According to r2SCAN, the calcium iridium oxide CaIr2O5 in Cmcm has an E_form of -1.42 eV per atom.
According to r2SCAN, CaTa2O6 in Pmc21 has an E_form of -3.26 eV per atom.
According to r2SCAN, MgTi3C2N2 in R-3m has an E_form of -1.25 eV per atom.
According to r²SCAN+U, NiCr3O6 in P-1 has an E_form of -2.03 eV per atom.